Calculated properties

Task: estimate the r2SCAN+rVV10 with HSE06 band edges result for a NdSe2(100) [P2_1/c]/BaTiO3(100) [P4mm] stack (remark: 4f levels left out).
Answer: valence band discontinuity ΔEv (positive if higher in NdSe2) 1.30 eV and conduction band discontinuity ΔEc (positive if higher in NdSe2) -1.54 eV

Q: What does r2SCAN+rVV10 with HSE06 band edges give for a Bi2MoO6(110) [Pca2_1]/Cs2S(001) [Pnma] stack?
A: The valence band discontinuity ΔEv (positive if higher in Bi2MoO6) is -1.45 eV and the conduction band discontinuity ΔEc (positive if higher in Bi2MoO6) is -1.62 eV.

Task: estimate the r2SCAN+rVV10 with HSE06 band edges result for an OsAs2(101) [Pnnm]/Ag3PO4(100) [P-43n] stack.
Answer: valence band discontinuity ΔEv (positive if higher in OsAs2) 1.47 eV and conduction band discontinuity ΔEc (positive if higher in OsAs2) 0.96 eV

Q: What does HSE06 give for a MgGeAs2(110) [I-42d]/CdSnP2(110) [I-42d] stack (remark: not checked against measurements)?
A: The valence band discontinuity ΔEv (positive if higher in MgGeAs2) is 0.02 eV and the conduction band discontinuity ΔEc (positive if higher in MgGeAs2) is 0.34 eV.

Q: What does r2SCAN+rVV10 with HSE06 band edges give for a HfSe2(0001) [P-3m1]/SrCO3(100) [Pnma] stack?
A: The valence band discontinuity ΔEv (positive if higher in HfSe2) is 1.25 eV and the conduction band discontinuity ΔEc (positive if higher in HfSe2) is -4.15 eV.

Q: What does r2SCAN+rVV10 with HSE06 band edges give for a CdTe(110) [F-43m]/YScO3(001) [Pnma] stack?
A: The valence band discontinuity ΔEv (positive if higher in CdTe) is 1.93 eV and the conduction band discontinuity ΔEc (positive if higher in CdTe) is -3.09 eV.

Q: What does r2SCAN+rVV10 with HSE06 band edges give for P-4m2 InGaSb2(100) [zincblende (110)] on R-3c LaAlO3(10-14)?
A: The valence band discontinuity ΔEv (positive if higher in InGaSb2) is 3.77 eV and the conduction band discontinuity ΔEc (positive if higher in InGaSb2) is -1.36 eV.

Q: What does r2SCAN+rVV10 with HSE06 band edges give for R-3m RbTmO2(0001) on R-3m TlErS2(0001) (remark: 4f levels left out)?
A: The valence band discontinuity ΔEv (positive if higher in RbTmO2) is 1.01 eV and the conduction band discontinuity ΔEc (positive if higher in RbTmO2) is 4.31 eV.

Task: estimate the r2SCAN+rVV10 with HSE06 band edges result for a Ta3N5(001) [Cmcm]/GaSb(110) [F-43m] stack.
Answer: valence band discontinuity ΔEv (positive if higher in Ta3N5) -1.79 eV and conduction band discontinuity ΔEc (positive if higher in Ta3N5) -0.17 eV

Q: What does r2SCAN+rVV10 with HSE06 band edges give for a Ca2PI(10-14) [R-3m]/AgLaOS(102) [P4/nmm] stack?
A: The valence band discontinuity ΔEv (positive if higher in Ca2PI) is 0.60 eV and the conduction band discontinuity ΔEc (positive if higher in Ca2PI) is 0.54 eV.

Task: estimate the r2SCAN+rVV10 with HSE06 band edges result for P42/nmc ZrO2(001) on Ibam Ba2ZnSb2(010).
Answer: valence band discontinuity ΔEv (positive if higher in ZrO2) -4.41 eV and conduction band discontinuity ΔEc (positive if higher in ZrO2) 0.67 eV

Q: What does r2SCAN+rVV10 with HSE06 band edges give for a PtGeSe(010) [Pca2_1]/Cu2HgSiTe4(001) [I-42m] stack?
A: The valence band discontinuity ΔEv (positive if higher in PtGeSe) is -0.08 eV and the conduction band discontinuity ΔEc (positive if higher in PtGeSe) is 0.12 eV.